Simulation summary

Within HSE06, the oxygen interstitial (O_i) in the vicinity of the SiO2–4H-SiC(1-100) interface (0.0 Å into the 4H-SiC from interface 2, bonded to 2 Si at charge +1, bonded to 2 Si at charge -2) (remark: one site in one model; one charge is only metastable; its rebonding leaves an atom further out short of a bond; the defect moves or rebonds away from this site; its depth differs with its charge; this method missed its lab check; includes rebonding) is found to have a vertical level above valence band of 4H-SiC (charge -1 to 0) of 0.93 eV, a relaxation energy after the vertical transition (charge -1 to 0) of 2.60 eV and a mass-weighted displacement ΔQ between the charge states (0/-1) of 5.2 amu^½ Å.